## TaPd2 (#71), -1.5% biaxial strain in the (100) plane
SCAN+rVV10 results
average DOS within approximately ±0.2 eV of the Fermi level: 0.530 states/eV per atom
mean Fermi velocity ⟨vF⟩: 5.355 10⁵ m/s
ΔE vs. the undeformed cell: 6.580 meV per atom
⟨σ∥⟩ (tension positive): -4.237 GPa

## Ti4PtLi (#123), -2.4% biaxial strain in the (110) plane
r²SCAN results
ε⊥ (normal to the (110) plane): 1.687 %

## TaRhNiMn (#119)
r²SCAN results
remark: not the ground state
mean atomic volume: 13.9 A^3/atom

## Mg2CaI6 (#12)
optPBE-vdW results
mean atomic volume: 38.1 A^3/atom

## PtS (P42/mmc)
r²SCAN results
softest optical mode frequency at q = 0 (negative if unstable): 108.0 cm⁻¹

## In2Al2N3Sb (#8)
r2SCAN+SOC results
computed band-gap energy: 0.00 eV

## GaBP2 (#115), +1.6% uniaxial strain along [100]
PBEsol results
ΔE vs. the undeformed cell: 2.396 meV per atom
uniaxial stress (+ tensile, − compressive): 3.219 GPa

## MgYSc2O (P4/mmm)
PBEsol results
remark: without LO-TO splitting
highest Γ-point phonon frequency: 413 cm⁻¹

## ZrRuFePb (#216)
PBEsol results
average DOS within approximately ±0.2 eV of the Fermi level: 0.263 states/eV per atom
mean Fermi velocity ⟨vF⟩: 2.168 10⁵ m/s
Hill shear modulus: 85.95 GPa
Hill Young's modulus EH: 223.5 GPa
elastic tensor component C11: 296.1 GPa
elastic tensor component C12: 131.7 GPa

## GaAl3Sb3As (#25), +1.5% biaxial strain in the (100) plane
HSE06 results
unit-cell parameter a: 4.245 Å
b: 8.690 Å
lattice constant c: 6.119 Å
calculated density: 4.347 g cm⁻³
average nearest-neighbour interatomic distance: 2.590 Å
smallest first-neighbour distance of arsenic: 2.509 Å

## CuZnAs (#186)
PET-MAD-S 1.6 (machine-learned potential) results
elastic tensor component C44: 18.44 GPa
VRH Poisson's ratio: 0.320
polycrystalline longitudinal sound velocity: 4.389 km s⁻¹
isotropic aggregate VS: 2.256 km s⁻¹
ΘD (elastic): 287.6 K

## RbCuTe (#194), on the lattice of KCuTe
HSE03 results
computed Eg (direct): 1.669 eV

## Ag2P2O7 (#12), +2.25% shear strain between [001] and [010]
r2SCAN+D4 results
ΔE vs. the undeformed cell: 0.881 meV per atom
shear stress: 0.984 GPa

## Zr4GeSi (#97), -1.5% biaxial strain in the (100) plane
MACE-MPA-0 (machine-learned potential) results
softest optical mode frequency at q = 0 (negative if unstable): 104.7 cm⁻¹

## HfTi2N2 (Immm), at 2.5 GPa
vdW-DF3-opt2 results
mean atomic volume: 12.1 A^3/atom

## Sc2Ga2AlN5 (#160)
MACE-MPA-0 (machine-learned potential) results
softest optical mode frequency at q = 0 (negative if unstable): 79.21 cm⁻¹